Computed values

crystal, symmetry, case, theory, remark, result
"single hydrogen atom at an oxygen vacancy site in amorphous In-Ga-Zn oxide, cation ratio In:Ga:Zn = 2:3:1", -, "mean over 3 sites with 1 In + 2 Ga + 1 Zn around the site, Fermi level at the conduction band minimum, against ½O2 and ½H2", HSE, "a learned potential made the glass; not checked against measurements; some of its traps are shallow in r2SCAN, and may ionise in a larger cell", formation energy (charge -1) 4.94 eV
S substituting for Al at the NiAl(110)/Si-terminated 3C-SiC(111) coincidence interface, -, "solute in place of Al, 1.2 Å away from the interface plane, areal density one solute per 1.16 nm², 10:14 cell matching, rotation angle 10.9°, SiC in-plane strains of 1.4% and -0.6%", r²SCAN, "not checked against measurements; an idealized interface, with no sites tried inside the SiC", segregation energy from a substitutional site in bulk NiAl (negative if bound) -2.02 eV
gas-phase reaction W(NEtMe)5 → WH(NEtMe)4 + MeN=CHMe, -, -, r2SCAN-D4//PBE0-D3(BJ), not checked against measurements, reaction enthalpy at 298 K 109.3 kJ/mol
amorphous In-Zn mixed oxide with a molar In-to-Zn ratio of 1:3, -, "Zn atom (bonded to 5 O; to 4 O without the defect; 3.03 Å from the defect) at interstitial H (charge -1; as H on metal; nearest metals Zn at 1.6 Å, Zn at 1.9 Å, In at 2.9 Å, Zn at 3.0 Å and Zn at 3.0 Å)", r²SCAN, such values missed their lab check; a learned potential made the glass; usually not the lowest form at this charge, quadrupole coupling C_Q of ⁶⁷Zn -18.4 MHz; field-gradient asymmetry η 0.85
InP (F-43m) at a substitutional Te doping level of 7.3×10²⁰ cm⁻³ (P-site dopant fraction x = 3.7%), -, "regular array of uncharged dopant atoms, r2SCAN+rVV10-optimized cell of the undoped host, spin-orbit effects omitted", TASK on r2SCAN geometries, not checked against measurements; the sampled k-points may miss some valleys, Fermi level above the conduction band edge (undoped host with as many electrons in jellium) 0.760 eV
zinc-blende GaAs, -, "Bi at the Ga position, 1e20 neutral defects per cm³ at 300 K, in the relaxation time approximation", HSE06 (partly with r2SCAN force constants) + T-matrix and Boltzmann transport, "the same calculation in r2SCAN missed its lab check; from a small supercell, whose images affect the defect strongly", phonon frequency (below which 50% of the heat is carried) 2.4 THz; phonon mean free path (below which 50% of the heat is carried) 72 nm
aqueous cleavage of the Si-O bond of SiF2-O in the ring SiF2O(SiH2O)3 (a cluster model of SiO2) by acid hydrolysis with H3O⁺, -, "3 additional explicit H₂O, etchant at 1 mol L⁻¹, associative reaction path", r2SCAN-D4/SMD//B3LYP-D4, "this method missed its lab check; probably too high, as the hydronium must stay beside the bond", "Gibbs energy of the reactant complex relative to the separated reactants (25 °C) 37.7 kJ/mol; Gibbs energy of the first transition state relative to the separated reactants (Si-O forms, 25 °C) 76.1 kJ/mol; Gibbs energy of the first intermediate relative to the separated reactants (adduct, 25 °C) 65.8 kJ/mol; Gibbs energy of the second transition state relative to the separated reactants (H transfer, 25 °C) 71.4 kJ/mol; Gibbs energy of the second intermediate relative to the separated reactants (adduct, 25 °C) 63.4 kJ/mol; Gibbs energy of the third transition state relative to the separated reactants (H transfer, 25 °C) 71.6 kJ/mol"
Ti impurity in a Σ3 [1-10](112) symmetric tilt boundary of FCC Al, -, "solute in place of Al, solute density per area 2.56 nm⁻²", LAK + Landauer transport, the same calculation in r2SCAN missed its lab check on pure metals' clean boundaries; the solute changed the boundary's structure; may not be converged, specific resistance added to the clean boundary's 0.291 fΩ m²; specific resistance 0.642 fΩ m²; mean electron reflection probability 47.1 %; Landauer conductance per area 0.7336 ×10¹⁵ S/m²
H2S on clean Ru(10-10), -, "adsorbed without dissociation, 1.09/nm²", r2SCAN+rVV10, "at best metastable, as a reacted form is lower in r2SCAN+rVV10", net Bader charge on the adsorbate -0.02 e; work function change on adsorption -0.75 eV
rutile (TiO2), -, -, r²SCAN, -, "top of the phonon bands (144-site supercell, without LO-TO splitting) 835 cm-1"
wurtzite ZnO with 50% Mg on the cation sublattice, -, "(0001) thin film under +3% biaxial strain, one quasirandom Zn24Mg24O48 supercell, monodomain state", LDA, not checked against measurements, elastic constant C11 203 GPa; elastic constant C12 117 GPa; elastic constant C13 114 GPa; elastic constant C33 85 GPa; elastic constant C44 57 GPa
ligand redistribution TaI5(g) + Si2H6(g) → TaHI4(g) + SiH3SiH2I(g), -, -, ωB97X-D3(BJ), -, Ta-H distance (new bond in the first product) 1.72 Å; Ta-H Mayer bond order (new bond in the first product) 0.93; Hirshfeld charge on the Ta in the first product 0.34 e; Si-I distance (new bond in the second product) 2.43 Å; Si-I Mayer bond order (new bond in the second product) 1.12; Hirshfeld charge on the Si at the reaction site in the second product 0.19 e
bare C54-phase TiSi2(001), -, "C atom (in C2H5; bonded to 2 H and C, and to Si of the surface) of reacted GaEt3 (split into C4H10Ga (on Si and Ti) and C2H5 (on Si and Ti)), coverage 0.64 × 10¹⁴ cm⁻²", RPBE ΔSCF on r2SCAN+rVV10 geometries, "its lab check passed, but had no case like this; the thin slab distorts; the surface is metastable, as it has a lower form; other products may be lower", "core-level C 1s binding energy (from the Fermi level, calibrated to one measured line) 284.26 eV"
beta-Ga2O3, C2/m, "Hg at the Ga position, minimum-energy configuration at every charge state", r²SCAN, not checked against measurements, transition level above valence band (0/-1) 1.02 eV; pressure coefficient of the transition level's height above the valence band (0/-1) 16 meV/GPa; pressure coefficient of the transition level's depth below the conduction band (0/-1) 29 meV/GPa
a-In–Ga–Zn–O with cation ratio In:Ga:Zn = 5:1:6, -, "O atom (bonded to 2 In and 2 Zn; 3.02 Å from the defect) at an O vacancy (charge +2; the missing O was bonded to 2 In and 2 Zn; nearest metals Zn at 2.3 Å, In at 2.4 Å, Zn at 2.5 Å, In at 2.6 Å and Zn at 3.0 Å)", LAK on r2SCAN geometries, such values missed their lab check; a learned potential made the glass, quadrupole coupling C_Q of ¹⁷O 1.84 MHz
SiCl2I adsorbed on Si-terminated ZrSi2(021) (axes c < a < b), -, -, r2SCAN+rVV10//rev-vdW-DF2, the same calculation in rev-vdW-DF2 missed its lab check, "formation energy (against HCl(g), SiH4(g), HI(g) and H2(g)) -3.64 eV"